A Ru-on-Fe substitution (Ru(Fe)) in cubic intermetallic TaFe4Rh [F-43m, cubic] (1 in every 16 substituted) was studied in mBEEF (remark: doubtful: it includes the strain energy of another functional's geometry), where its ΔE_sub equals 0.2 eV.
Within r2SCAN+SOC, a neutral Mg-site vacancy (V(Mg)) in tetragonal intermetallic Mg2ZrPt9 [P4/mmm, tetragonal] (24-site supercell) is found to have a density of states N(E) averaged over approximately E_F ± 0.4 eV of 0.758 states/eV per atom.
tetragonal tantalum vanadium germanide (TaVGe) [P4/nmm, tetragonal] was studied in BEEF-vdW, where its density of states N(E) averaged over approximately E_F ± 0.4 eV equals 0.591 states/eV per atom.
A neutral Cr vacancy (site 1 of 4) in Ta3Cr8Ga [P3m1] (36-atom cell) was studied in DFT (PBEsol), where its density of states N(E) averaged over approximately E_F ± 0.4 eV equals 0.866 states/eV per atom.
Rh4Ni [I4/m] was studied in PET-OMat-S (machine-learned potential), where its Voigt–Reuss–Hill shear modulus equals 124.8 GPa, its Young's modulus (Voigt–Reuss–Hill average) equals 318.9 GPa, its stiffness matrix element C11 equals 377.6 GPa, its stiffness matrix element C12 equals 158.2 GPa, its stiffness matrix element C13 equals 180.1 GPa and its stiffness matrix element C33 equals 351.3 GPa.
The (0001) surface of RuRh3 [P63/mmc] (6.5 Å film) was studied in DFT (PBEsol) (remark: doubtful), where its density of states N(E) averaged over approximately E_F ± 0.2 eV equals 1.941 states/eV per atom.
trigonal As2 Au2 C4 Ta1 Zr7 [P3m1, trigonal] (middle dopant–dopant configuration) was studied in HSE06 hybrid DFT (remark: doubtful: it includes the strain energy of another functional's geometry), where its binding energy E_b of the defect pair (negative for attraction) equals -0.003 eV.
A (010) slab of double perovskite Sr2ScNbO6 [P2_1/c, monoclinic] (d_slab = 5.7 Å) was studied in r2SCAN meta-GGA, where its surface energy equals 1.2 J/m².